DFT results

| formula | system | functional | remark | result |
|---|---|---|---|---|
| CHCHCH(O)CHCCC_ads on ruthenium (10-11) | - | r2SCAN+rVV10//rev-vdW-DF2 | the same calculation in rev-vdW-DF2 missed its lab check | formation energy referenced to gas-phase CH4, H2O and H2 7.58 eV |
| interstitial N2 in amorphous In-Ga-O (In:Ga = 1:2) | at a site beside a void where it rests at charge 0 as an N2 molecule, with N bonded to In at 2.55 Å, and N bonded to Ga at 2.12 Å, Fermi level at the conduction band minimum, against N2 gas | HSE06 (relaxed in HSE06) | a learned potential made the glass; not checked against measurements; without dispersion; one site in one model | formation energy in charge state 0 2.26 eV |
| Si(CH3)(OH) adsorbed on Mo(110) | - | optB88-vdW//rev-vdW-DF2 | the same calculation in rev-vdW-DF2 missed its lab check | E_form using CH4, SiH4, H2O and H2 gases as references -2.01 eV |
| CHC(C)NH2_ads on cobalt (0001) | - | optB88-vdW//rev-vdW-DF2 | the same calculation in rev-vdW-DF2 missed its lab check | formation energy referenced to gas-phase CH4, NH3 and H2 3.70 eV |
| SiIN(C(CH3)(NCH3))(CH3) adsorbed at the δ-Ni2Si(100) facet terminated by nickel atoms (cell edges ordered b < a < c) | - | RPBE//rev-vdW-DF2 | the same calculation in rev-vdW-DF2 missed its lab check; an adsorbate has partly split | formation energy with respect to gaseous CH4, NH3, SiH4, HI and H2 3.38 eV |
| interstitial fluorine in amorphous indium gallium zinc oxide (In:Ga:Zn = 1:1:4) | fluoride site at q = -1, bond lengths F–Zn 2.07 and 2.48 Å, F–In 2.16 Å, E_F at the CBM, referenced to ½F2 | HISS | a learned potential made the glass; not checked against measurements; one site in one model | formation energy in charge state -1 -4.03 eV |
| CF3C(O)O adsorbed on Ir(111) | - | optB88-vdW//rev-vdW-DF2 | the same calculation in rev-vdW-DF2 missed its lab check | E_form using H2O, CH4, HF and H2 gases as references 3.56 eV |
| N(CH3)2 on Si-terminated tetragonal MoSi2(112) with 14.5 preadsorbed Si atoms/nm² | cell cross-section 1.24 nm^2 | rev-vdW-DF2 | this method missed its lab check on clean surfaces; the layer is metastable | formation energy referenced to gas-phase CH4, NH3 and H2 0.65 eV; adsorption energy relative to that on the clean surface (positive = destabilized) 0.01 eV |
| SiHI2 on Si-terminated NiSi2(111) | - | RPBE//rev-vdW-DF2 | the same calculation in rev-vdW-DF2 missed its lab check | formation energy referenced to gas-phase HI, SiH4 and H2 -1.54 eV |
| Ti(HBr)NBr on the N/Ti-terminated (100) surface of TiN | - | rev-vdW-DF2 | this method missed its lab check | formation energy taking Ti(s), HBr(g), NH3(g) and H2(g) as the reference states -2.40 eV |
| H interstitial close to the Si(001)/Si4O5N2 interface | 8.2 Å into the Si from interface 2, bonded to 2 Si at charge +1, bonded to 1 Si at charge -1, Fermi level at the VBM of Si, against H2 molecules | r2SCAN | one site in one model; not checked against measurements | defect formation energy in charge state +1 1.00 eV; defect formation energy in charge state 0 1.59 eV; defect formation energy in charge state -1 2.19 eV |
| fluorine-on-oxygen substitutional defect in amorphous indium-gallium-zinc oxide (In:Ga:Zn molar ratio of 5:1:6) | replacing O that had bonds to In (2.03 and 2.09 Å) and Zn (2.05 and 2.44 Å), n-type limit (E_F at CBM), ½F2 and ½O2 reservoirs | HSE06 | a learned potential made the glass; not checked against measurements; one site in one model | formation energy in charge state +1 -1.48 eV |